Computed values

According to HSE06, Si_Al defect near the interface between amorphous Al2O3 and the amorphous SiO2 beneath it (layer: amorphous Al2O3, distance from interface 2: 1.0 Å, bonded atoms: 4 O) (remark: one site in one model; one charge is only metastable; the glass itself may hold the carrier; this method missed its lab check) has a (+1/0) charge transition level above the VBM of amorphous Al2O3 of 5.83 eV, a CTL (+1/0) depth below the a-Al2O3 CBM of -0.40 eV, a (+1/0) charge transition level above the VBM of amorphous SiO2 of 6.32 eV, a CTL (+1/0) depth below the a-SiO2 CBM of 1.16 eV, a (+1/-1) charge transition level above the VBM of amorphous Al2O3 of 5.47 eV and a CTL (+1/-1) depth below the a-Al2O3 CBM of -0.04 eV.